r²SCAN, at 300 K with vibrations run on Zr5C3N2 (R-3m) finished: volume at 300 K with vibrations by r2SCAN = 12.80 Å³ per atom
r2SCAN run on Y3Sc2Ga3O12 (Ia-3d) finished: net moment = 0.00 μB/atom